Within r2SCAN+rVV10, the etch step (*O)3Si(OH) + HF(g) → (*O)2SiF(OH) + *OH (HF breaking the Si-O back bond) on amorphous SiO2 with 2.1 OSiMe3 and 2.1 OH per nm² (at the Si that starts bonded to O at 1.60, O at 1.61, O at 1.62 and O at 1.65 Å, whose 1.60 Å bond breaks, 1.45 nm² cell) (remark: one patch of a glass that a learned potential made; one site of one small amorphous model; charges from the smooth valence density) is found to have an atoms-in-molecules charge on the reacting silicon atom in the transition structure of 3.24 e, an atoms-in-molecules charge on the reacting oxygen atom in the transition structure of -1.56 e, an atoms-in-molecules charge on the reacting fluorine atom in the transition structure of -0.80 e and an atoms-in-molecules charge on the reacting hydrogen atom in the transition structure of 0.69 e.

An O atom (neighbours Ga at 1.86 Å (which has 4 O), In at 2.20 Å (6 O), In at 2.22 Å (5 O), In at 2.29 Å (5 O)) in low-density a-InGaZnO4 (ρ = 5.53 g/cm³) (defect-free, quenched sample 1, 1 eV broadening, energy scale calibrated to ZnO's measured peak) was studied in LAK with a full core hole on r2SCAN geometries (remark: not checked against measurements; a learned potential made the glass), where its peak absorption cross section at the oxygen K edge (1st peak out of 3) equals 1.00 Mb, its O K-edge XAS intensity at the top of peak 2 of 3 (as a cross section) equals 0.66 Mb and its photoabsorption cross-section σ at the 3rd of 3 O K-edge peaks equals 0.77 Mb.